ZnCdHfGeO₆ in R3, +0.75% biaxial strain in the (0001) plane
functional: HSE06
computed bandgap energy: 3.94 eV